Simulation summary

At the harmonic transition-state theory on optB88-vdW//rev-vdW-DF2 level, CCO* → C2* + O* on Rh(111) already carrying 3.0 × 10¹⁴ CHC/cm² (surface cell area 1.01 nm²) (remark: the same calculation in rev-vdW-DF2 missed its lab check on clean surfaces' barriers) shows a log10(k_f/s⁻¹) at 200 °C of -16.7, a log10(k_f/s⁻¹) at 300 °C of -11.6, a log10(k_f/s⁻¹) at 400 °C of -8.0 and a log10 of the reverse rate coefficient in s⁻¹ per surface site at 300 °C, for unit coverages of the reacting species of -0.3.